Calculated properties

Calculations on the reaction O-H* + ZnEt2 → O-ZnEt* + C2H6 (first ligand exchange) on monoclinic HfO2(-111) with a hydroxylated surface: terminal OH 2.3 nm⁻², bridging OH 2.3 nm⁻², H2O 2.3 nm⁻² (A = 1.31 nm² per surface cell) with RPBE//r2SCAN+rVV10 (remark: not checked against measurements; other bonds change too) yield a reaction energy (from the separated reactants to the separated products) of -0.24 eV, a reaction energy (from the separated reactants to the adsorbed products, before desorption) of 0.04 eV and a desorption energy of the gaseous product of -0.28 eV.

Calculations on the etch step (*Ge)GeI3 → *GeI + GeI2(g) (GeI2 leaving; once the site has reacted with 2 HI) on Ge(100)-(2×1):H with one H per dimer atom (simulation cell of 1.28 nm²) with r2SCAN+rVV10 (remark: this method missed its lab check on desorption; may include the relief of strain in an etched pit) yield a reaction energy (to the separated products) of 1.01 eV and a desorption energy of the gaseous product of 0.71 eV.

With r2SCAN+rVV10//rev-vdW-DF2, we obtain for the reaction NH3* → NH2* + H* on Mo(321) precovered with 2.4 (Cp) per nm² (1.67 nm² cell) (remark: not checked against measurements; the layer rearranges into a lower form than its reference; the layer has a lower arrangement that the search missed) a reaction energy (each species adsorbed separately) of -1.57 eV.

With RPBE//rev-vdW-DF2, we obtain for the reaction Al(CH3CH(CH2)CH3)2(Cp)* → Al(CH3CH(CH2)CH3)2* + (Cp)* on Al-terminated D023-ZrAl3(110) (remark: this method puts whole depositions too far uphill) a reaction energy (each species adsorbed separately) of -0.92 eV.

With r2SCAN+rVV10//rev-vdW-DF2, we obtain for HCOOH* → CHOH* + O* on Cp-precovered Ru(0001) (1.3 Cp/nm²) (in-plane cell area 1.59 nm²) (remark: not checked against measurements; an adsorbed state may be short-lived) a reaction energy (each species adsorbed separately) of -0.70 eV.

With RPBE//rev-vdW-DF2, we obtain for HCHO* dissociation to CH2* + O* on PF3/Ir(111) with 2.9 PF3 species/nm² (in-plane cell area 1.03 nm²) (remark: not checked against measurements; an adsorbed state may be short-lived) a reaction energy (each species adsorbed separately) of -0.04 eV.

Calculations on Pt(111): AlH2(N(CH3)3)* -> AlH(N(CH3)3)* + H* with RPBE//rev-vdW-DF2 (remark: this method puts whole depositions too far uphill; a pose with a barely broken bond is lower) yield a reaction energy (each species adsorbed separately) of -3.22 eV.

With rev-vdW-DF2//r2SCAN+rVV10, we obtain for the ligand transfer F* + SiCl4 → Cl* + SiFCl3, which hands Cl to a top Al atom (originally bonded to 3 O and 3 F; already with 2 Cl in place of as many F) on fluorinated α-Al2O3(0001) with 15.3 F/nm² (surface area of 1.37 nm² per cell) (remark: not checked against measurements; a surface atom is also pulled from its site) a reaction energy (from the separated reactants to the adsorbed products, before desorption) of 1.12 eV.

With RPBE//rev-vdW-DF2, we obtain for the reaction CH3CH2I* → CH3CHI* + H* on Rh(111) precovered with 9.9 CO per nm² (1.01 nm² cell) (remark: not checked against measurements; the layer rearranges into a higher form than its reference, and a lower one may exist; an adsorbed state may be short-lived) a reaction energy (each species adsorbed separately) of 1.47 eV.

With HSE06-D3(BJ)//r2SCAN+rVV10 with a CCSD(T) cluster correction, we obtain for the etch step (*Si)3CH + NF2(g) → (*Si)3C• + NHF2(g) (NF2• taking H) on SiC (4H polytype, (000-1) surface, each top C singly H-terminated) (simulation cell of 0.98 nm²) (remark: not checked against measurements; on the hexagonally stacked one of this polytype's two terraces; the product is barely a minimum) a reaction energy (from the separated reactants to the adsorbed products, before desorption) of 0.73 eV and a desorption energy of the gaseous product of 0.37 eV.

Calculations on the ligand transfer O* + BF3 → O-BF2* + F*, which hands F to a top Sn atom (originally bonded to 5 O) on bare rutile SnO2(110) (1.29 nm² cell) with ωB97M-V//r2SCAN+rVV10 (remark: not checked against measurements; sensitive to the slab's thickness) yield a reaction energy (from the separated reactants to the product, at the best site found) of -1.92 eV.

Calculations on the etch step (*O)3SiF + HCl(g) → (*O)2SiClF + *OH (HCl breaking the Si-O back bond) on α-cristobalite SiO2(101) with 4.9 NH2 per nm² (1.63 nm² cell) with HSE06-D3(BJ)//r2SCAN+rVV10 (remark: not checked against measurements; the surface is metastable, as it has a lower form) yield a reaction energy (from the separated reactants to the product) of 0.68 eV and a reaction energy (from the separated reactants to the product, at the best site found) of 0.09 eV.